Computed values

We ran r2SCAN + spin-orbit coupling on holes in Ba2ZnTeO6 (space group R-3m) and found that its peak relaxation-time-normalized power factor at room temperature is 21 ×10¹⁰ W/(m K² s), its peak relaxation-time-normalized power factor at 600 K is 25 ×10¹⁰ W/(m K² s) and its peak relaxation-time-normalized power factor at 900 K is 26 ×10¹⁰ W/(m K² s).